{"formula": "TS1 for Sc-O bond breaking between Sc(OH)2(H2O) and OSc(OH)2(H2O) in a Sc2O3 cluster model, by aqueous H2O2 with its O-O bond kept", "case": "3 further explicit waters, etchant at 1 mol/L, a path on which the metal first binds the new group; at this point: Sc-O forms", "xc": "ωB97M-V/SMD//B3LYP-D4", "Sc-O Wiberg bond order (bond to the leaving group)": 0.43, "intrinsic atomic orbital charge on the central Sc [e]": 1.36, "Sc-O Wiberg bond order (forming bond)": 0.12}